Formula & Case & Theory & Remark & Longest silicon-hydrogen bond length in the adsorbate [Å] & Si–Si bond length in the adsorbate [Å] \\
\hline
Si3H8 adsorbed on Si-terminated tetragonal WSi2(112) precovered with 14.5 Si per nm² & 1.24 nm² cell & rev-vdW-DF2 & the surface itself rearranges; the layer rearranges into a lower form than its reference; an adsorbed state may be short-lived; the search may have missed a lower arrangement of the layer & 1.50 & 2.35 \\
Si2H6 adsorbed on Si-terminated NbSi2(10-12) precovered with 7.8 CH3 per nm² & 1.53 nm² cell & rev-vdW-DF2 & the surface itself rearranges; an adsorbed state may be short-lived; it may split as it lands; may include a further rebuilding of the surface & 1.50 & 2.35 \\
Si2H6 adsorbed on Si-terminated CoSi2(111) precovered with 2.7 Me-amd per nm² & 1.49 nm² cell, Me-amd: N,N'-dimethylacetamidinate & rev-vdW-DF2 & the layer has a lower arrangement that the search missed & 1.50 & 2.35 \\
Si$_2$H$_6$ on the Si-terminated (10$\bar{1}$2) surface of TaSi$_2$ precovered with 7.9 Br/nm² & slab cell with a surface area of 1.53 nm² & rev-vdW-DF2 & the surface itself rearranges; it may split as it lands; the layer has a lower arrangement that the search missed; may include a further rebuilding of the surface & 1.50 & 2.35 \\